Computed values

Formula, Space group, Theory, Birefringence, Refractive index
Cd1 Ge1 N2, "Pna2_1, #33", "r2SCANh, of the electrons alone, at long wavelengths", 0.037, 2.383